{"compound": "MnCrO2F2", "space_group": "Cmmm", "method": "rVV10", "remark": "without LO-TO splitting", "highest phonon wavenumber at q = 0 (without LO–TO splitting) [cm^-1]": 638}